Simulation summary

Task: estimate the transition-state theory on optB88-vdW//r2SCAN+rVV10 result for the reaction C2H3O2* + HCl → AcOH + Cl* at a full inhibitor layer of acetic acid (bound by AcOH + OH* → C2H3O2* + H2O; 0.7 per nm²) on methylated amorphous SiO2 (a model of SiOCH), with 2.8 Si-CH3 and 1.4 OH per nm² (1.45 nm² cell, gas at 10 Pa) (remark: r2SCAN+rVV10 missed its lab check on layers' densities and losses; one patch of a glass that a learned potential made; the slab may have a lower form).
Answer: log10(k_des/s⁻¹) of the gaseous product at 250 °C 12.1

Q: What does transition-state theory on ωB97M-V//r2SCAN+rVV10 give for the reaction F* + HfCl4 → Cl* + HfFCl3 at a full inhibitor layer of aniline (bound by aniline → aniline*; 3.3 per nm²) on amorphous HfO2 surface with 6.7 F atoms per nm² (1.19 nm² cell, gas at 10 Pa) (remark: not checked against measurements; one patch of a glass that a learned potential made; the slab has a lower form; with estimated vibrations)?
A: The log10(k_des/s⁻¹) of the gaseous product at 250 °C is 13.0.